First-principles data

the Mn2TiSb(110) surface [Fm-3m, no. 225] (6.4 Å thick film) was studied in BEEF-vdW (remark: doubtful), where its magnetization M equals 0.77 μB/atom. Within TASK, B2 RhSm is found to have a magnetization M of 2.75 μB/atom. Within HSE06 hybrid DFT, the PtMnBaO6(11-20) surface [P312, no. 149] (10.2 Å thick film) is found to have a magnetization M of 0.11 μB/atom. Within SCAN+rVV10, VSe2 [P-6m2] is found to have a magnetization M of 0.33 μB/atom. A sheet of CdCl2-type CoCl2 [R-3m] (1 layer) was studied in rev-vdW-DF2, where its magnetization M equals 1.00 μB/atom. Within DFT (PBEsol), the NiPt6Co2(010) surface [Fmmm, no. 69] (22.5 Å thick film) is found to have a magnetization M of 0.77 μB/atom. When Co (Fm-3m) is measured, the saturation moment per atom is 1.7 μB (close-packed cubic). Within r2SCAN meta-GGA, Co [Fm-3m] is found to have a magnetization M of 1.82 μB/atom. AgCuCr2SbS6 [C2, no. 5] was studied in r²SCAN+rVV10, where its magnetization M equals 0.45 μB/atom.